compound; space group; system; functional; result; experimental value
WTaTe4; C2/m; -; r2SCAN+rVV10; "theoretical density 9.27 g cm⁻³; E_compound − E_competing phases 8 meV atom⁻¹; E_coh per atom 4.72 eV atom⁻¹; DOS(EF) 0.36 per eV per atom"; -
NaBaFe4O8; P-31m; -; r2SCAN+U; "theoretical density 4.37 g cm⁻³; E_compound − E_competing phases 100 meV atom⁻¹; DOS(EF) 0.24 per eV per atom"; -
Rh4Fe3Sb5; P-43m; -; r2SCAN meta-GGA; "theoretical density 8.47 g cm⁻³; E_coh per atom 4.25 eV atom⁻¹; DOS(EF) 0.496 per eV per atom"; -
La2Au7Sb3; C2/m; no spin; r2SCAN meta-GGA; "theoretical density 11.77 g cm⁻³; E_coh per atom 3.85 eV atom⁻¹; DOS(EF) 0.302 per eV per atom"; -
SnTl4Se3; I4/mcm; -; r2SCAN+rVV10; "theoretical density 8.77 g cm⁻³; E_coh per atom 3.03 eV atom⁻¹; DOS(EF) 0.00 per eV per atom"; SnTl4Se3 (P4/ncc): density 8.43 g/cm³ (calculated from X-ray cell)
K2Ni3S2; R-3m; -; r2SCAN meta-GGA; "theoretical density 3.21 g cm⁻³; E_compound − E_competing phases 147 meV atom⁻¹; E_coh per atom 3.67 eV atom⁻¹; DOS(EF) 0.32 per eV per atom"; -
AlMgLi2; F-43m; -; GGA-PBE; "theoretical density 1.48 g cm⁻³; E_compound − E_competing phases 21 meV atom⁻¹; E_coh per atom 2.16 eV atom⁻¹; DOS(EF) 0.30 per eV per atom"; -
zincblende AlSb; -; -; r2SCAN meta-GGA; "theoretical density 4.19 g cm⁻³; E_compound − E_competing phases -270 meV atom⁻¹; E_coh per atom 3.34 eV atom⁻¹"; density 4.2 g/cm³ (zincblende), cohesive energy 165 kcal/mol (zincblende)
BeMnCrO4; P21/c; -; r2SCAN+U; theoretical density 4.62 g cm⁻³; -
BeNi2Si; P63/mmc; -; r2SCAN meta-GGA; "theoretical density 6.14 g cm⁻³; E_coh per atom 4.84 eV atom⁻¹; DOS(EF) 0.348 per eV per atom"; -
GaMo4S8; F-43m; -; r2SCAN meta-GGA; "theoretical density 5.02 g cm⁻³; E_compound − E_competing phases -11 meV atom⁻¹; E_coh per atom 4.68 eV atom⁻¹"; -
ReTh2Te; P63/mmc; -; GGA-PBE; "theoretical density 10.86 g cm⁻³; E_compound − E_competing phases 142 meV atom⁻¹; E_coh per atom 6.14 eV atom⁻¹; DOS(EF) 0.67 per eV per atom"; -
W2B; I4/mcm; -; GGA-PBE; "theoretical density 16.86 g cm⁻³; E_compound − E_competing phases -15 meV atom⁻¹; E_coh per atom 7.94 eV atom⁻¹; DOS(EF) 0.60 per eV per atom"; density 17.09 g/cm³ (tetragonal, theoretical density)
Mn2NCl; Pna21; -; GGA-PBE; "theoretical density 3.99 g cm⁻³; E_compound − E_competing phases 239 meV atom⁻¹; E_coh per atom 3.99 eV atom⁻¹"; -
NiLi2Br4; Cmmm; -; r2SCAN meta-GGA; "theoretical density 4.13 g cm⁻³; E_compound − E_competing phases 12 meV atom⁻¹; E_coh per atom 3.16 eV atom⁻¹"; -
LuBiV2O8; I-4m2; -; r2SCAN+rVV10; "theoretical density 6.34 g cm⁻³; E_compound − E_competing phases 20 meV atom⁻¹; E_coh per atom 6.03 eV atom⁻¹"; -